Y₃C (space group C2/m); r2SCAN+rVV10; magnetic moment 0.3 μ_B/atom
MgTi₂C (space group P6₃/mmc); DFT-r2SCAN; magnetic moment 0.0 μ_B/atom
SrPt₂Al₂ (space group I4/mmm); DFT-r2SCAN; magnetic moment 0.0 μ_B/atom
cuprous chloride (space group Fm-3m); r2SCAN+rVV10; magnetic moment 0.0 μ_B/atom
BaSiN₂ (space group Cccm); DFT-r2SCAN; magnetic moment 0.0 μ_B/atom
NH₄IBr₂ (space group P-42m); HSE06+D3; magnetic moment 0.0 μ_B/atom
ThSnI₆ (space group P-31c); r2SCAN+rVV10; magnetic moment 0.0 μ_B/atom
RbBr2 (space group C2/m); r2SCAN+rVV10; magnetic moment 0.0 μ_B/atom
potassium dititanate (space group C2/m); DFT-r2SCAN; magnetic moment 0.0 μ_B/atom
LaMg2Pd (space group Cmcm); DFT-r2SCAN; magnetic moment 0.0 μ_B/atom
PtTl2Se (space group I4/mcm); r2SCAN+rVV10; magnetic moment 0.0 μ_B/atom
Y2ScIrC4 (space group Immm); DFT-r2SCAN; magnetic moment 0.0 μ_B/atom
K₃Ag₃As₂ (space group R-3m); r2SCAN+rVV10; magnetic moment 0.0 μ_B/atom
Li2CuSi2 (space group I41/amd); DFT-r2SCAN; magnetic moment 0.0 μ_B/atom
B2 table salt; DFT-r2SCAN; magnetic moment 0.0 μ_B/atom
Y₄P₃Se (space group Pm-3m); DFT-r2SCAN; magnetic moment 0.0 μ_B/atom
NH₃F (space group R-3m); r2SCAN+rVV10; magnetic moment 0.0 μ_B/atom
HfNF (space group Pbcm); DFT-HSE06; magnetic moment 0.0 μ_B/atom
Hf₅Tc₂Ni₃Sb₅ (space group C2); DFT-r2SCAN; magnetic moment 0.0 μ_B/atom
Y3RhCu (space group R3); DFT-r2SCAN; magnetic moment 0.0 μ_B/atom
SbB₃O₆ (space group C2); DFT-r2SCAN; magnetic moment 0.0 μ_B/atom
Ba₃I₅Cl (space group Imm2); r2SCAN+rVV10; magnetic moment 0.0 μ_B/atom
Rb₆O₂Te (space group P-31m); r2SCAN+rVV10; magnetic moment 0.0 μ_B/atom
hafnium trisulfide (space group P2₁/m); r2SCAN+D4; magnetic moment 0.0 μ_B/atom